First-principles data

With r²SCAN+rVV10//rev-vdW-DF2, we obtain for the reaction Zr(CH3)2(Cp)* → Zr(CH3)2* + (Cp)* on Al-terminated D023-ZrAl3(110) (remark: the same calculation in rev-vdW-DF2 missed its lab check; a much lower path may exist; DFT didn't follow the whole path) an activation barrier from the adsorbed reactant of 2.09 eV.